When interstitial H near the interface of SiO₂ on Si₀.₅Ge₀.₅(001) strained to Si (Si₀.₅Ge₀.₅ side of interface 2, 4.0 Å in, coordinated by 2 Si when charged +1 and by 1 Si when charged -1) is calculated with DFT-HSE06 (remark: one site in one model; shallow levels aren't counted; its depth differs with its charge), the stable charge state at the VBM of Si₀.₅Ge₀.₅ is 1 e and the stable charge state at the CBM of Si₀.₅Ge₀.₅ is -1 e.
When a Ge vacancy near the interface of pseudomorphic Si₀.₅Ge₀.₅ on Si(001) (located in Si₀.₅Ge₀.₅, interface 1 at a distance of 3.5 Å) is calculated with DFT-r2SCAN (remark: one site in one model; shallow levels aren't counted; a nearby site is lower; a lower state of another sort isn't counted), the stable charge state at the VBM of Si₀.₅Ge₀.₅ is 0.00 e and the stable charge state at the CBM of Si₀.₅Ge₀.₅ is -2 e.
When interstitial H near the interface of HfO2/SiO2 on Si0.5Ge0.5(001) strained to Si (1.3 Å into the amorphous SiO2 from interface 1, the upper (001) face of Si0.5Ge0.5 against SiO2, bonded to 1 Si at charge +1, bonded to 1 Si at charge -1) is calculated with HISS (remark: one site in one model; shallow levels aren't counted; its rebonding leaves an atom further out short of a bond), the stable charge state at the VBM of Si₀.₅Ge₀.₅ is 1 e and the stable charge state at the CBM of Si₀.₅Ge₀.₅ is -1 e.